Calculated properties

compound & space group & system & theory & remark & result \\
\hline
Ga$_{2}$Fe$_{3}$(11-20) surface & R-3m, rhombohedral & 6.1-Å-thick slab & vdW-DF-cx & - & density of electronic states g(E) within roughly 0.2 eV on either side of the Fermi level 0.946 states/eV per atom; spin polarization P close to the Fermi level -48.42 %; maximum atom-resolved spin moment 2.477 μ_B \\
Cu$_{2}$Sb$_{2}$S$_{5}$ & C2/m, monoclinic & - & PBEsol+D3 & - & density of electronic states g(E) within roughly 0.2 eV on either side of the Fermi level 0.572 states/eV per atom \\
YMg$_{5}$(101) surface & P4/mmm, tetragonal & 10.0-Å-thick slab & DFT (PBEsol) & - & density of electronic states g(E) within roughly 0.2 eV on either side of the Fermi level 0.831 states/eV per atom \\
Zn$_{2}$Pd$_{6}$B(111) surface & Fm-3m, cubic & 4.6-Å-thick slab & BEEF-vdW & doubtful & density of electronic states g(E) within roughly 0.2 eV on either side of the Fermi level 0.430 states/eV per atom \\
A15 Fe & Pm-3n & (001) surface, 5.0 Å film & DFT (r2SCAN) & - & density of electronic states g(E) within roughly 0.2 eV on either side of the Fermi level 0.701 states/eV per atom; spin polarization P close to the Fermi level -65.80 %; maximum atom-resolved spin moment 3.083 μ_B \\
Au$_{4}$MgCa$_{2}$Sr(10-10) surface & R-3m, rhombohedral & 5.7-Å-thick slab & DFT (PBEsol) & doubtful & density of electronic states g(E) within roughly 0.2 eV on either side of the Fermi level 0.600 states/eV per atom \\
Fe$_{2}$LaSi(11-20) surface & R-3m, rhombohedral & 6.1-Å-thick slab & r²SCAN+rVV10 & - & density of electronic states g(E) within roughly 0.2 eV on either side of the Fermi level 0.886 states/eV per atom; spin polarization P close to the Fermi level -29.61 %; maximum atom-resolved spin moment 2.684 μ_B \\
Y5RuCu4 & - & (110) film, about 7 Å thick, with Au for the outermost Cu & HSEsol & - & density of electronic states g(E) within roughly 0.2 eV on either side of the Fermi level 0.606 states/eV per atom \\